Simulation summary

LDA predicts that vacancy-compensated Bi-doped Pca2₁ ZrO2, Bi on 18.8% of cation sites and vacancies on 4.69% of O sites (zero stress, single Zr26Bi6O61 SQS, single domain, axis 1 ∥ long axis, axis 3 ∥ P (fluorite reference)) (remark: not checked against measurements; a more distorted form of the stress-free polar phase is lower) has a 33 component of the piezoelectric stress tensor e of -1.24 C/m², a 31 component of the piezoelectric stress tensor e of -1.35 C/m², a 32 component of the piezoelectric stress tensor e of -1.69 C/m², a 15 component of the piezoelectric stress tensor e of -0.32 C/m² and a 24 component of the piezoelectric stress tensor e of 0.62 C/m².